C$_{17}$H$_{14}$O$_{3}$ [Cmc2$_{1}$]
functional: HSE06
computed band gap: 3.66 eV